With r²SCAN, we obtain for cubic NiBe$_4$Ge in F$\bar{4}$3m a ρ(300 K) of 34.5 μΩ cm.